Calculated properties

With r2SCAN, we obtain for Ti3Mo on amorphous ZrO2 (remark: a learned potential made the glass; this method failed a lab check: effective work function on HfO₂) a WF_eff of 3.773 eV. Calculations on the a-SiO2/Ru3Cr interface with r2SCAN (remark: a learned potential made the glass) yield a WF_eff of 4.315 eV, a work function of the separated electrode of 4.422 eV and a work of adhesion W_ad for rigid separation of 0.992 J m⁻². Calculations on crystalline W3YN4 on amorphous Al2O3 with r2SCAN (remark: a learned potential made the glass; this method failed its lab check) yield a WF_eff of 3.602 eV. With r2SCAN, we obtain for the a-SiO2/Ba3Re interface (remark: a learned potential made the glass) a WF_eff of 2.673 eV and a work function of the separated electrode of 2.317 eV. With r2SCAN, we obtain for the a-HfSiO4/Pd3W interface (remark: a learned potential made the glass; this method failed a lab check: effective work function on HfO₂) a WF_eff of 4.613 eV. Calculations on crystalline MoTaC2 on amorphous HfSiO4 with 4.5 O/nm² between them with r2SCAN (remark: a learned potential made the glass; this method failed its lab check) yield a WF_eff of 4.411 eV. Calculations on crystalline ZrN on amorphous ZrO2 with 7 O/nm² between them with r2SCAN (remark: a learned potential made the glass; this method failed its lab check) yield a WF_eff of 4.247 eV. Calculations on the a-ZrO2/Nb3Pt interface with r2SCAN (remark: a learned potential made the glass; this method failed a lab check: effective work function on HfO₂) yield a WF_eff of 4.039 eV. With r2SCAN, we obtain for the a-HfSiO4/SnTi interface (remark: a learned potential made the glass; this method failed a lab check: effective work function on HfO₂) a WF_eff of 4.145 eV. With r2SCAN, we obtain for Co3Ti on amorphous ZrO2 (remark: a learned potential made the glass; this method failed a lab check: effective work function on HfO₂) a WF_eff of 4.089 eV. Calculations on the a-ZrO2/Ba3Ti interface with r2SCAN (remark: a learned potential made the glass; this method failed a lab check: effective work function on HfO₂) yield a WF_eff of 3.531 eV. Calculations on the a-ZrO2/crystalline HfMoN2 interface, with 2 interfacial O atoms per nm² with r2SCAN (remark: a learned potential made the glass; this method failed its lab check) yield a WF_eff of 3.922 eV. With r2SCAN, we obtain for Ta3Co on amorphous HfSiO4 (remark: a learned potential made the glass; this method failed a lab check: effective work function on HfO₂) a WF_eff of 4.167 eV. With r2SCAN, we obtain for the a-HfSiO4/crystalline MoZrC2 interface (remark: a learned potential made the glass; this method failed its lab check) a WF_eff of 4.350 eV. With r2SCAN, we obtain for the a-Al2O3/Be3Mo interface (remark: a learned potential made the glass; this method failed a lab check: effective work function on HfO₂) a WF_eff of 3.813 eV. Calculations on the a-HfO2/CaMo interface with r2SCAN (remark: a learned potential made the glass; this method failed a lab check: effective work function on HfO₂) yield a WF_eff of 3.227 eV.